1. Sc$_2$AlBN$_4$ [No. 6], on the lattice of Ga2AlBN4: GGA-PBEsol calculated bandgap energy 1.5 eV
2. Mg$_2$CdAsP [No. 25]: GGA-PBEsol mean atomic volume 20 Å^3/atom
3. K$_2$TaSbO$_6$ [No. 123]: GGA-PBE calculated bandgap energy 0.3 eV
4. SiGeO4 [I-4m2]: rigid-ion Morse (force field) shear modulus (VRH average) 106.8 GPa, Young's modulus (Voigt–Reuss–Hill average) 280.8 GPa, elastic stiffness constant C$_{11}$ 399.8 GPa, elastic stiffness constant C$_{12}$ 229.6 GPa, elastic stiffness constant C$_{13}$ 201.5 GPa, elastic stiffness constant C$_{33}$ 272.1 GPa